{"compound": "Ni(100) with adsorbed NH3 and no other surface species or termination layer", "system": "coverage 1.04 per nm², intact", "method": "RPBE", "shortest bond from adsorbate N to surface Ni [Å]": 2.06}
{"compound": "adsorbed N2O on clean Pnma NiSi(010), with b the shortest cell edge", "system": "coverage 0.89 per nm², intact", "method": "r²SCAN+rVV10", "remark": "the thin slab distorts; the surface is metastable, as it has a lower form; at best metastable, as a reacted form is lower in r2SCAN+rVV10; a bond of the surface opens", "shortest bond from adsorbate N to surface Ni [Å]": 1.93, "shortest bond from adsorbate N to surface Si [Å]": 1.79, "shortest bond from adsorbate O to surface Si [Å]": 1.73, "largest change in N-O bond length on adsorption [Å]": 0.284, "largest change in N-N bond length on adsorption [Å]": 0.182}
{"compound": "SiClN(C(CH3)(NCH(CH3)2))(CH(CH3)2) adsorbed on Ni-terminated δ-Ni2Si(100) (axes b < a < c)", "method": "rev-vdW-DF2", "shortest bond from adsorbate N to surface Ni [Å]": 1.99, "shortest bond from adsorbate H to surface Ni [Å]": 1.76, "shortest bond from adsorbate Si to surface Ni [Å]": 2.19, "shortest bond from adsorbate Si to surface Si [Å]": 2.73, "longest C-C bond length within the adsorbate [Å]": 1.54, "longest C-N bond length within the adsorbate [Å]": 1.48}